derived from HSE06, and from a hydrogen-like model (on r2SCAN's band mass), and from the study of a defect (r2SCAN, against HSE06's band edges) run on open-framework Si (Si24) (Cmcm), As on Si's site finished: ionized As defect formation energy at EF = E_CBM = 0.84 eV